Computed values

With the RPA on formation and cohesion (on r²SCAN's orbitals), we obtain for ScZrPt₆ (R3̄m) (remark: from hcp Zr) an energy of formation from the elements within the RPA of -1.12 eV/atom.

With r2SCAN meta-GGA, we obtain for SiB₂ (C222) (no spin) a V/N of 11.9 Å3/atom.

With r2SCAN meta-GGA, we obtain for ScNb₂O₆ (P2₁/c) a computed energy band gap of 0.00 eV.

Calculations on TiMn2Rh (P4/mmm) with r2SCAN meta-GGA yield a computed energy band gap of 0.00 eV.

With r2SCAN meta-GGA, we obtain for LiMnMoO₄F (Cc) a maximum local magnetic moment of 4.09 Bohr magnetons, a μ_0M_s of 0.00 T and an E(lowest non-FM order) − E(FM) of -36 meV per magnetic atom.

Calculations on MgHfAl (Imma) with r2SCAN meta-GGA yield a maximum local magnetic moment of 0.40 Bohr magnetons, a μ_0M_s of 0.00 T, a magnitude of the spin polarization at the Fermi level of 0.00 % and an E(lowest non-FM order) − E(FM) of -5 meV per magnetic atom.

With r²SCAN+rVV10, we obtain for Ti₃InBi (I4/mmm) a magnetic moment of 0.00 μB/atom.

With r²SCAN+U, we obtain for molybdenum(II) oxide (P4̄m2) a magnetic moment of 0.00 μB/atom.

Calculations on WMo₂N₃ (P3̄1m) with r2SCAN meta-GGA yield a maximum local magnetic moment of 1.09 Bohr magnetons, a μ_0M_s of 0.00 T, a magnitude of the spin polarization at the Fermi level of 0.00 % and an E(lowest non-FM order) − E(FM) of -94 meV per magnetic atom.

Calculations on Cu₂SiO₄ (I4₁/amd) with r²SCAN+U yield a V/N of 9.6 Å3/atom.

With derived from DFT (r²SCAN), we obtain for Rb₂K₂TiSiF₁₂ (R3̄m) a band gap of the r2SCAN starting point for G0W0 of 5.40 eV.

With r2SCAN meta-GGA, we obtain for Ba2CeTi3H3O6 (P63/mmc) a formation energy from the elements of -2.45 eV/atom.